First-principles data

We ran r2SCAN+rVV10 on SnSbTe3 in P21/m and found that its energy of the cheapest swap of two unlike atoms is -0.04 eV.
We ran r2SCAN on vanadium aluminum carbide MAX phase and found that its energy of the cheapest swap of two unlike atoms is 2.26 eV.
We ran r2SCAN on samarium copper sulfide (SmCuS2) in P2_1/c, monoclinic (remark: another defect is cheaper) and found that its energy of the cheapest swap of two unlike atoms is 1.86 eV.
When half-Heusler ZrPtSn is calculated with r2SCAN, the energy of the cheapest swap of two unlike atoms is 4.32 eV.